DFT results

With HSE06, we obtain for the (Zn_Si–Pt_Si) defect complex in c-silicon (charge -1, spin 1/2, about Cs symmetry, nucleus: Si with 1 Pt at 2.32 Å and 3 Si at 2.35 to 2.39 Å, 2.32 Å from the atom with the most spin, mean of 2 alike) (remark: sensitive to the k-mesh; rough, as it's sensitive to the k-mesh; the isotropic part lacks core polarization) a ²⁹Si HFC A_xx (principal value of smallest magnitude) of -17.8 MHz, a ²⁹Si A-tensor principal component of second-largest magnitude of -19.4 MHz and a ²⁹Si principal hyperfine coupling constant of largest magnitude of -34.8 MHz.
With HISS, we obtain for interstitial O near the interface of amorphous HfO2 on amorphous SiO2 (6.0 Å into the amorphous HfO2 from interface 1, bonded to 2 O at charge +2, bonded to 3 Hf at charge -2) (remark: one site in one model; a metastable level in HSE06; includes a wider rearrangement of the stack; the defect moves or rebonds away from this site; not converged with the cell's size; its depth differs with its charge; the same calculation in HSE06 missed its lab check) a defect level (+1/-2) above E_V of a-HfO2 of 1.95 eV, a defect level (0/-1) above E_V of a-HfO2 of 2.24 eV and a defect level (-1/-2) above E_V of a-HfO2 of 1.74 eV.